Compound	Symmetry	Method	Computed min. direct gap [eV]
Ca4MgTe5	R-3m	HSE	3.194
C12H4F4At2O2	P-1, no. 2	DFT-LDA	0.805